According to GGA-PBEsol, InGaTe5 (I-4) has a volume of 31.7 Å³/atom.

At the GGA-PBEsol level, the (010) facet of monoclinic Ga2AsP (Cm) (17.6-Å-thick slab) shows an ionization energy of 5.03 eV.